First-principles data

Crystal, System, Theory, Remark, Result
Si adatom on the Mo(321) surface with an initial Si areal density of 5.4 nm⁻², lateral cell area: 1.11 nm², r²SCAN+rVV10//rev-vdW-DF2, the same calculation in rev-vdW-DF2 missed its lab check on clean surfaces, formation energy with SiH4(g) and H2(g) as reference states -0.71 eV; ΔE_ads relative to the clean surface (positive = weaker adsorption) 1.18 eV
CH2OH adsorbate on Al/Cu-terminated η2-CuAl(001) slab (axes b < c < a), -, RPBE//rev-vdW-DF2, the same calculation in rev-vdW-DF2 missed its lab check, "formation energy taking CH4(g), H2O(g) and H2(g) as reference states 1.03 eV"
silicon monovacancy near the interface of Al2O3 with the (001) face of silicon, "1.8 Å into the Si from interface 2, the lower (001) face of Si against Al2O3, at a site bonded to 4 Si, Fermi level at the VBM of Si, against Si", HISS, one site in one model; includes a wider rearrangement of the stack; not converged with the cell's size; not checked against measurements, E_form(q = +2) 1.94 eV
SiH3 on Si-terminated tetragonal MoSi2(112) with 8.1 preadsorbed Cl atoms per nm², lateral cell area: 1.24 nm², optB88-vdW//rev-vdW-DF2, "the same calculation in rev-vdW-DF2 missed its lab check on clean surfaces; the surface itself rearranges; the layer rearranges into a higher form than its reference, and a lower one may exist; the layer has a lower arrangement that the search missed; may include a further rebuilding of the surface", formation energy with SiH4(g) and H2(g) as reference states 0.28 eV; ΔE_ads relative to the clean surface (positive = weaker adsorption) 1.09 eV
Al(acac)(CH3) on the Rh(100) surface, acac: acetylacetonate, optB88-vdW//rev-vdW-DF2, the same calculation in rev-vdW-DF2 missed its lab check, "formation energy relative to Al(s), CH4(g), H2O(g) and H2(g) 1.10 eV"
interstitial O near the interface of SiO2 on Si(111), "9.0 Å into the Si from interface 2, bonded to 2 Si at charge 0, Fermi level at the VBM of Si, against O2 molecules", HSE06, one site in one model; not checked against measurements, E_form(q = 0) -2.64 eV
CCHCHCC adsorbed on Si/Ti-terminated Ti5Si3(0001), -, rev-vdW-DF2, this method missed its lab check, formation energy with CH4(g) and H2(g) as reference states 5.12 eV
cyclo[C(CH2)CCCHCH] adsorbed on Al-terminated D0₂₃-ZrAl3(110), -, rev-vdW-DF2, this method missed its lab check, formation energy with CH4(g) and H2(g) as reference states 6.55 eV
SiI2OCH3* on NbSi2(10-12) (Si-terminated) with 11.7 O per nm² pre-adsorbed, lateral cell area: 1.53 nm², r²SCAN+rVV10//rev-vdW-DF2, the same calculation in rev-vdW-DF2 missed its lab check on clean surfaces; the surface itself rearranges; the layer rearranges into a lower form than its reference; may include a further rebuilding of the surface, "formation energy against CH4(g), H2O(g), SiH4(g), HI(g) and H2(g) -3.17 eV"
SiH3SiHSiH3 on the Ni/Si-terminated NiSi(010) surface (b < a < c setting), -, RPBE//rev-vdW-DF2, "the same calculation in rev-vdW-DF2 missed its lab check; the surface itself rearranges; an adsorbate has partly split; some starts fell apart, so it may be short-lived", formation energy with SiH4(g) and H2(g) as reference states -0.77 eV
TaH3(NH3)Cp2 adsorbed on N-terminated ε-TaN(10-11), -, optB88-vdW//rev-vdW-DF2, "the same calculation in rev-vdW-DF2 missed its lab check; an adsorbate's ring lies on the surface, and has nearly left its metal; some starts fell apart, so it may be short-lived", "formation energy relative to Ta(s), CH4(g), NH3(g) and H2(g) 7.10 eV"
interstitial oxygen near the interface between amorphous ZrO2 and the underlying amorphous Al2O3, "5.1 Å inside a-Al2O3 from interface 2, coordinated by 2 O (q = +2) or 3 Al (q = -2), EF = EV of a-ZrO2, O2 molecule reference", HISS, one site in one model; the defect moves or rebonds away from this site; not checked against measurements, E_form(q = 0) 1.06 eV; E_form(q = -1) 3.84 eV
cyclo[C(CH3)CH2CH2CH2CH2] adsorbed on Si-terminated HfSi(210) (axes b < c < a), -, rev-vdW-DF2, this method missed its lab check, formation energy with CH4(g) and H2(g) as reference states 4.09 eV
Ni(CH3CH(CH3)NC(CH3)NC(CH3)CH3)(iPr-amd) adsorbed on Al-terminated NiAl(100), "iPr-amd: N,N'-diisopropylacetamidinate", rev-vdW-DF2, this method missed its lab check, "formation energy relative to Ni(s), CH4(g), NH3(g) and H2(g) 9.68 eV"
O-vacancy defect in an a-In-Al-O film composition of In:Al = 2:1 (atomic), "averaged across sites, EF at the CBM, relative to half the O2 energy", HSE06 (relaxed in HSE06), "a learned potential made the glass; not checked against measurements; some of its traps are shallow in r2SCAN, and may ionise in a larger cell", "E_form, charge state 0 3.63 eV"
"H on tetragonal WSi2(112), Si-terminated and precovered with 4.8 CH fragments/nm²", lateral cell area: 1.24 nm², optB88-vdW//rev-vdW-DF2, the same calculation in rev-vdW-DF2 missed its lab check on clean surfaces; the surface itself rearranges, formation energy E_f with respect to gaseous H2 -0.71 eV; ΔE_ads relative to the clean surface (positive = weaker adsorption) -0.13 eV
SiH2CH3 adsorbed on Ru/Si-terminated CsCl-type RuSi(110) precovered with 3.1 PF3 per nm², lateral cell area: 0.97 nm², optB88-vdW//rev-vdW-DF2, the same calculation in rev-vdW-DF2 missed its lab check on clean surfaces, "formation energy taking CH4(g), SiH4(g) and H2(g) as reference states -0.94 eV; ΔE_ads relative to the clean surface (positive = weaker adsorption) 0.11 eV"
Cu on Si's site near the interface of pseudomorphic Si0.75Ge0.25 on Si(001), "2.0 Å into the Si from interface 1, at a site bonded to 4 Si, Fermi level at the VBM of Si0.75Ge0.25, against fcc Cu and Si", HSE06, one site in one model; a hybrid's energy for a metal is a doubtful reference; not checked against measurements, E_form(q = +1) 2.80 eV; E_form(q = 0) 2.70 eV; E_form(q = -1) 2.94 eV; E_form(q = -2) 3.62 eV; E_form(q = -3) 4.70 eV
a Ga vacancy near the interface of Al2O3 on As-terminated In0.5Ga0.5As(001), "2.4 Å into the In0.5Ga0.5As from interface 2, the lower As-terminated (001) face of In0.5Ga0.5As against Al2O3, at a site bonded to 4 As, Fermi level at the VBM of In0.5Ga0.5As, against α-Ga", HSE06, one site in one model; the defect moves or rebonds away from this site; not converged with the cell's size; a hybrid's energy for a metal is a doubtful reference; not checked against measurements, E_form(q = +3) 1.28 eV; E_form(q = +2) 1.88 eV; E_form(q = -1) 2.79 eV
interstitial H near the interface of SiO2 on relaxed Si0.25Ge0.75(001), "8.7 Å into the Si0.25Ge0.75 from interface 1, bonded to 1 Ge + 1 Si at charge +1, bonded to 1 Si at charge -1, Fermi level at the VBM of Si0.25Ge0.75, against H2 molecules", r2SCAN, one site in one model; its depth differs with its charge; not checked against measurements, E_form(q = +1) 1.28 eV; E_form(q = -1) 1.76 eV
atomic H adsorbed on Si-terminated TaSi2(10-12) precovered with 7.9 Si per nm², 1.53 nm² cell, r²SCAN+rVV10//rev-vdW-DF2, the same calculation in rev-vdW-DF2 missed its lab check on clean surfaces, formation energy E_f with respect to gaseous H2 -0.15 eV; ΔE_ads relative to the clean surface (positive = weaker adsorption) 0.31 eV
SiHCl2 adsorbed on Ni-terminated δ-Ni2Si(100) (axes b < a < c) precovered with 5.7 CO per nm², 1.05 nm² cell, r²SCAN+rVV10//rev-vdW-DF2, "the same calculation in rev-vdW-DF2 missed its lab check on clean surfaces; the layer rearranges into a higher form than its reference, and a lower one may exist", "formation energy taking HCl(g), SiH4(g) and H2(g) as reference states -3.00 eV; ΔE_ads relative to the clean surface (positive = weaker adsorption) 0.76 eV"
interstitial oxygen near the interface between amorphous Al2O3 and the underlying amorphous InGa3Zn2O8, "0.9 Å into the amorphous InGa3Zn2O8 from interface 2, bonded to 1 Al + 1 Ga + 1 O at charge +2, bonded to 1 Ga + 1 In + 1 Zn at charge -2, Fermi level at the VBM of amorphous InGa3Zn2O8, against O2 molecules", HISS, one site in one model; the defect moves or rebonds away from this site; not checked against measurements, E_form(q = +1) -0.01 eV
H adsorbed on the Ru(10-15) surface with 1.8 preadsorbed EtCp ligands per nm², lateral cell area: 1.69 nm², optB88-vdW//rev-vdW-DF2, the same calculation in rev-vdW-DF2 missed its lab check on clean surfaces, formation energy E_f with respect to gaseous H2 -0.60 eV
interstitial O near the interface in model 2 of a-SiO2 on a-InGaZnO4, "4.0 Å into the amorphous InGaZnO4 from interface 2, bonded to 2 In + 1 Zn at charge +2, bonded to 2 In + 1 Zn at charge -2, Fermi level at the VBM of amorphous InGaZnO4, against O2 molecules", r2SCAN, one site in one model; the defect moves or rebonds away from this site; not converged with the cell's size; not checked against measurements, E_form(q = -2) 2.21 eV
HfHCpCl2 adsorbed on Hf/N-terminated HfN(100), -, optB88-vdW//rev-vdW-DF2, the same calculation in rev-vdW-DF2 missed its lab check, "formation energy relative to Hf(s), CH4(g), HCl(g) and H2(g) -2.07 eV"
interstitial molecular N2 in amorphous In-Ga-Zn-O with In:Ga:Zn of 5:1:6, "at a void-edge site hosting molecular N2 at q = 0, neither N coordinated to a metal, EF = EC, N2 gas reference", HISS, a learned potential made the glass; not checked against measurements; without dispersion; one site in one model; includes a lasting rearrangement of the glass, "E_form, charge state 0 1.12 eV"
self-trapped holes (a peroxide at charge +2) in amorphous InGaZnO4 of low density (5.53 g/cm³), "around an O site at the top of the valence band (atoms within a few Å), original neighbours Ga 1.95 Å, Zn 1.97 Å, Zn 2.04 Å, Zn 2.08 Å, Fermi energy at the conduction-band minimum, against the pristine film", HISS, "a learned potential made the glass; not checked against measurements, and a related check on crystals missed; one site in one model", "E_form, charge state +2 3.51 eV"
MoCl* on Mo3Si(110) (Si-terminated) with 5.9 O per nm² pre-adsorbed, lateral cell area: 1.35 nm², RPBE//rev-vdW-DF2, the same calculation in rev-vdW-DF2 missed its lab check on clean surfaces, "formation energy relative to Mo(s), HCl(g) and H2(g) -0.77 eV; ΔE_ads relative to the clean surface (positive = weaker adsorption) -0.12 eV"
amorphous indium gallium oxide (In:Ga = 1:1 in atomic ratio) with interstitial oxygen, "site whose q = 0 relaxed structure is a peroxide, cation distances 1.90 Å (Ga), 2.18 Å (In) and 2.53 Å (In) for one O, 2.13 and 2.43 Å (both In) for the other, n-type limit with EF at the CBM, ½O2 reservoir", DD-PBE0, "a learned potential made the glass; not checked against measurements, and a related check on crystals missed; one site in one model", "E_form, charge state -2 -1.93 eV"
SiH3 adsorbed on Si-terminated PtSi(011) (axes b < a < c) with 15.8 Si per nm² adsorbed beforehand, lateral cell area: 1.58 nm², r²SCAN+rVV10//rev-vdW-DF2, the same calculation in rev-vdW-DF2 missed its lab check on clean surfaces; the surface itself rearranges; the layer rearranges into a lower form than its reference; the search may have missed a lower arrangement of the layer, formation energy with SiH4(g) and H2(g) as reference states -0.84 eV; ΔE_ads relative to the clean surface (positive = weaker adsorption) 0.20 eV
CH3C(CH)N adsorbed on Al/Cu-terminated θ-CuAl2 (101) slab, -, RPBE//rev-vdW-DF2, the same calculation in rev-vdW-DF2 missed its lab check; the surface itself rearranges, "formation energy taking CH4(g), NH3(g) and H2(g) as reference states 4.00 eV"